* rhombohedral GaAlPSb(112̄0) surface (R3m), 8.3 Å film: LDA ionization potential (IP) 5.1 eV
* Ga2AlP2As (P3m1), (11-20) surface, 5.9 Å film: RPBE ionization potential (IP) 5.2 eV
* CsCl-type cesium auride(110) surface (Pm3̄m), 9.3 Å film: HSE06@PBE ionization potential (IP) 4.0 eV [observed: CsAu (Pm-3m): ionisation energy = 4 eV (photoemission threshold)]
* 3R-ZrCl2 (R3m), sheet, 5 layers: PBE+D3(BJ) (remark: doubtful) ionization potential (IP) 3.9 eV
* AsP, film with its surfaces parallel to the (112̄0) planes, about 9 Å thick: PBE ionization potential (IP) 5.0 eV
* monoclinic P₂Se₃ (diphosphorus triselenide) (P2₁/c), freestanding sheet, 3 layers: LDA ionization potential (IP) 5.2 eV
* tetragonal SnCd₂F₆(100) surface (I4/mmm), 4.0 Å film: PBE ionization potential (IP) 6.0 eV
* monoclinic YNbO₄ (yttrium niobate) (P2/c), (001) facet, 5.3 Å film: r2SCAN ionization potential (IP) 7.6 eV
* BiSbI6 (R3), sheet, 3 layers: r²SCAN+rVV10 ionization potential (IP) 6.3 eV
* rhombohedral CdInAlO₄(112̄0) surface (R3m), 5.0 Å film: PBE+D3 ionization potential (IP) 5.7 eV
* Ga₅As₂Sb₃, film with its surfaces parallel to the (100) planes, about 8 Å thick ({110} on the underlying cubic axes): r²SCAN+rVV10 ionization potential (IP) 4.9 eV
* GeSiO4 (Cmmm), (010) surface, 9.2 Å film: PBE ionization potential (IP) 7.5 eV
* orthorhombic BaSiN₂(001) surface (Cmce), 11.3 Å film: PBE ionization potential (IP) 3.0 eV
* PtPdS4 (P2/m), sheet, 2 layers: PBE ionization potential (IP) 5.4 eV
* tetragonal CsTlClI(110) surface (P4mm), 6.8 Å film: HSE06@PBE ionization potential (IP) 5.5 eV
* WSe₂ (tungsten diselenide), freestanding sheet: LDA ionization potential (IP) 5.4 eV
* BiSbSeTe2 (C2/m), sheet, 1 layer: PBE+D3 ionization potential (IP) 5.1 eV
* trigonal Tl₂As₂TiS₆(101̄0) surface (P3̄), 17.2 Å film: PW91 ionization potential (IP) 5.4 eV
* CuPt-ordered InGaSb₂(112̄0) surface, 4.4 Å film: LDA ionization potential (IP) 5.0 eV
* Al₂TeSe, Va_Te⁰ defect in a sheet, 36-atom cell: PBE (remark: doubtful) ionization potential (IP) 5.3 eV
* rhombohedral InGa₄P₅(112̄0) surface (R3m), 5.9 Å film: PBEsol ionization potential (IP) 5.4 eV
* CsGaS₂-mC16(001) surface, 11.0 Å film: rSCAN ionization potential (IP) 5.5 eV
* KF (Fm-3m), (001) surface, 8.1 Å film: PBE ionization potential (IP) 6.0 eV [observed: KF (Fm-3m): ionisation energy = 10.44 eV (photoelectric threshold)]
* rhombohedral Bi₂Te₂S (R3̄m), freestanding sheet, 2 layers: PBE0@PBE ionization potential (IP) 5.5 eV